monoclinic HfO2 in P21/c, N on O's site next to interstitial H, charge +1, spin 1/2, on the O site with 3 Hf at a mean 2.08 Å, about C1 symmetry, nucleus: O with 3 Hf at 2.05 to 2.16 Å, 2.5 Å from the atom with the most spin
functional: PBEsol on HSE06 geometries
remark: this charge is never the stable one
isotropic ¹⁷O hyperfine coupling a: -15.6 MHz
axial ¹⁷O hyperfine coupling b (A∥ = a + 2b): -21.3 MHz
net spin on the atom (in its Voronoi cell): 0.136 electrons

alpha-quartz SiO2 in P3221, C on Si's site next to interstitial Cu, charge 0, spin 1/2, about C2 symmetry, nucleus: O with 1 C at 1.28 Å and 1 Si at 1.67 Å, 2.82 Å from the atom with the most spin, mean of 2 alike
functional: DD-PBE0 on HSE06 geometries
isotropic ¹⁷O hyperfine coupling a: -10.7 MHz
axial ¹⁷O hyperfine coupling b (A∥ = a + 2b): -4.03 MHz
net spin on the atom (in its Voronoi cell): 0.011 electrons